DFT results

Mn₂Be₆SnAs₆ (P-31m) | r2SCAN meta-GGA | highest magnetic moment on any atom: 4.40 Bohr magnetons | μ_0M_s: 0.00 T | lowest energy among non-FM spin configurations, referenced to FM: -33 meV per magnetic atom
Ac₃BiFe₄O₁₂ (R3) | r2SCAN+U | highest magnetic moment on any atom: 3.93 Bohr magnetons | μ_0M_s: 0.00 T | lowest energy among non-FM spin configurations, referenced to FM: -254 meV per magnetic atom